Computed values

## monoclinic HfO2 [P2_1/c, no. 14], Sc_Hf-Li_i pair
DFT-HSE06 results
binding energy of the complex for E_F = E_v + E_g/2 (positive means attraction): 0.54 eV
binding energy of the complex for neutral pair from neutral constituents (positive means attraction): 5.42 eV

## monoclinic ZrO2 [P2_1/c, no. 14], Ca_Zr-F_i pair
DFT-r2SCAN results
remark: Ca_Zr–F_i can rearrange into a lower defect; F_i can rearrange into a lower defect
binding energy of the complex for Ca_Zr^{-2} + F_i^{-1} -> (Ca_Zr-F_i)^{-3} (positive means attraction): 0.12 eV

## alpha-Al2O3, Ge_Al-H_i pair
DFT-r2SCAN results
binding energy of the complex for Ge_Al^{+1} + H_i^{+1} -> (Ge_Al-H_i)^{+2} (positive means attraction): -0.43 eV
binding energy of the complex for Ge_Al^{+1} + H_i^{-1} -> (Ge_Al-H_i)^{0} (positive means attraction): 1.45 eV
binding energy of the complex for Ge_Al^{0} + H_i^{-1} -> (Ge_Al-H_i)^{-1} (positive means attraction): 1.60 eV
binding energy of the complex for Ge_Al^{-1} + H_i^{-1} -> (Ge_Al-H_i)^{-2} (positive means attraction): 0.82 eV